DFT (r2SCAN) predicts that an O atom (bonded to 1 Ga and 2 Zn; 2.74 Å from the defect) at interstitial H (charge -1; as a hydroxyl; nearest metals Ga at 2.4 Å, Zn at 2.5 Å, Ga at 2.5 Å, Zn at 2.7 Å and Zn at 2.8 Å) in amorphous phase of InGaZnO₄ (3 K/ps quench) (remark: such values missed their lab check; a learned potential made the glass; it may ionize in a larger cell; metals trap two of the electrons, and in HSE06 such forms are almost never as stable as charge +1; includes a lasting rearrangement of the glass) has a quadrupole coupling C_Q of ¹⁷O of 4.98 MHz and a field-gradient asymmetry η of 0.46. HSE06 on r2SCAN geometries predicts that an O atom (bonded to 2 In and 2 Zn at 2.01 to 2.28 Å) in amorphous InGaZnO_x (In/Ga/Zn molar ratio 2/1/2) (defect-free, melt-quenched sample 1) (remark: such values missed their lab check; a learned potential made the glass) has a quadrupole coupling C_Q of ¹⁷O of 3.83 MHz. HSE06 on r2SCAN geometries predicts that an O atom (bonded to 1 In, 1 Ga and 1 Zn; 3.25 Å from the defect) at interstitial H (charge -1; as H on metal; nearest metals Ga at 1.6 Å, Zn at 2.0 Å, Ga at 2.6 Å, Ga at 2.9 Å and Ga at 3.0 Å) in amorphous In-Ga-Zn oxide (In:Ga:Zn = 1:3:2) (remark: such values missed their lab check; a learned potential made the glass; usually not the lowest form at this charge) has a quadrupole coupling C_Q of ¹⁷O of 5.49 MHz. HSE06 on r2SCAN geometries gives an O atom (bonded to 3 In; 3.09 Å from the defect) at an O vacancy holding two H (charge 0; as two H on metals; the missing O was bonded to 3 In and 1 Zn; nearest metals In at 2.1 Å, In at 2.1 Å, In at 2.1 Å, In at 3.3 Å and In at 3.8 Å) in amorphous InGaZnO_x (In/Ga/Zn molar ratio 4/1/1) (remark: such values missed their lab check; a learned potential made the glass; includes a lasting rearrangement of the glass) a quadrupole coupling C_Q of ¹⁷O of 2.87 MHz. LAK on r2SCAN geometries predicts that an O atom (bonded to 1 In and 2 Ga; 2.40 Å from the defect) at interstitial H (charge -1; as a hydroxyl; nearest metals Zn at 2.3 Å, Zn at 2.6 Å, Zn at 2.6 Å, In at 2.7 Å and Ga at 3.0 Å) in amorphous InGaZnO_x (In/Ga/Zn molar ratio 5/1/3) (remark: such values missed their lab check; a learned potential made the glass; it may ionize in a larger cell; metals trap two of the electrons, and in HSE06 such forms are almost never as stable as charge +1) has a quadrupole coupling C_Q of ¹⁷O of 4.91 MHz. DFT (r2SCAN) predicts that an O atom (bonded to 2 In, 1 Ga and 1 Zn; 3.28 Å from the defect) at interstitial H (charge -1; as H on metal; nearest metals Zn at 1.7 Å, In at 1.9 Å, In at 3.0 Å, In at 3.3 Å and Ga at 3.4 Å) in amorphous InGaZnO_x (In/Ga/Zn molar ratio 3/1/1) (remark: such values missed their lab check; a learned potential made the glass; usually not the lowest form at this charge) has a quadrupole coupling C_Q of ¹⁷O of -2.20 MHz and a field-gradient asymmetry η of 0.58. HSE06 on r2SCAN geometries gives an O atom (bonded to 2 In and 2 Zn at 1.92 to 2.18 Å) (the higher in coupling of 2 such) in amorphous In-Zn-O with In:Zn = 1:3 (defect-free, melt-quenched sample 1) (remark: such values missed their lab check; a learned potential made the glass) a quadrupole coupling C_Q of ¹⁷O of 1.74 MHz. HSE06 on r2SCAN geometries gives an O atom (bonded to 3 In and 1 Ga at 1.87 to 2.25 Å) in amorphous InGaZnO_x (In/Ga/Zn molar ratio 10/1/1) (defect-free, melt-quenched sample 1) (remark: such values missed their lab check; a learned potential made the glass) a quadrupole coupling C_Q of ¹⁷O of 1.69 MHz. LAK on r2SCAN geometries predicts that an O atom (bonded to 3 In and 1 Zn; 3.12 Å from the defect) at an O vacancy (charge 0; the missing O was bonded to 2 In and 1 Zn; nearest metals In at 1.7 Å, Zn at 1.7 Å, In at 1.8 Å, Zn at 3.4 Å and Zn at 3.5 Å) in amorphous In-Zn-O with In:Zn = 1:1 (remark: such values missed their lab check; a learned potential made the glass; the sign means little, as η is near 1) has a quadrupole coupling C_Q of ¹⁷O of -2.05 MHz. DFT (r2SCAN) gives an O atom (bonded to 2 In and 2 Ga; 2.85 Å from the defect) at an O vacancy holding one H (charge -1; as H on metal; the missing O was bonded to 3 In and 1 Zn; nearest metals In at 2.2 Å, In at 2.2 Å, Zn at 2.3 Å, In at 2.3 Å and Ga at 3.2 Å) in amorphous InGaZnO_x (In/Ga/Zn molar ratio 4/2/3) (remark: such values missed their lab check; a learned potential made the glass; it may ionize in a larger cell; metals trap two of the electrons, and in HSE06 such forms are almost never as stable as charge +1) a quadrupole coupling C_Q of ¹⁷O of 3.04 MHz and a field-gradient asymmetry η of 0.36. DFT (r2SCAN) predicts that an O atom (bonded to 2 In, 1 Ga and 1 Zn; 3.68 Å from the defect) at interstitial H (charge +1; as a hydroxyl; nearest metals In at 2.6 Å, In at 2.6 Å, In at 2.7 Å, Ga at 2.8 Å and Ga at 2.9 Å) in amorphous InGaZnO_x (In/Ga/Zn molar ratio 3/1/2) (remark: such values missed their lab check; a learned potential made the glass) has a quadrupole coupling C_Q of ¹⁷O of 2.63 MHz and a field-gradient asymmetry η of 0.30.